IrMoTi3 [Cmcm]
functional: HSE06
calculated E_gap: 0.0 eV

AlCuGaLiSe4 [I-4]
functional: HSE06
calculated E_gap: 2.0 eV